According to LDA on r2SCAN+rVV10 geometries, anatase TiO<sub>2</sub> (101) (bulk I41/amd, free-standing slab, 6 cation layers) (2×1 cell, bare, doped with 2 Sm for Ti and 1 O vacancy per 39 Å² cell, dopants in the second cation layer) (remark: the same calculation in r2SCAN+rVV10 missed its lab check) has an E<sub>seg</sub> relative to the middle of the film (negative means favorable) of -0.194 eV per Sm.